Computed values

When the (Si_C + F_i) complex in 4H-SiC in P6_3mc (4H polytype, charge 0, spin 1/2, on the hexagonal site of C, about Cs symmetry, nucleus: Si with 3 C at 1.87 to 1.88 Å and 1 Si at 2.18 Å, 2.18 Å from the atom with the most spin, mean of 2 alike) is calculated with hybrid DFT (HSE06) (remark: this charge is never the stable one; the isotropic part lacks core polarization), the principal ²⁹Si hyperfine value (smallest in size) is -1.21 MHz, the principal ²⁹Si hyperfine value (middle in size) is -1.74 MHz and the principal ²⁹Si hyperfine value (largest in size) is -10.4 MHz.